| crystal | symmetry | case | theory | calculated band gap [eV] |
|---|---|---|---|---|
| Zn4SeTe2S | Cm | -0.8% uniaxial strain along [001] | PBEsol | 0.89 |
| Ba2ZrTaO6 | Fm-3m | - | v2-sregTM | 0.00 |
| SnC2N2Se2 | No. 2 | - | evGW0@r²SCAN | 3.62 |
| W4Te3 | No. 166 | - | rev-vdW-DF2 | 0.00 |